| Formula | Symmetry | Theory | net magnetization [μB per atom] |
|---|---|---|---|
| lithium chromium sulfide Li3CrS2 | F-43m | r2SCAN | 0.00 |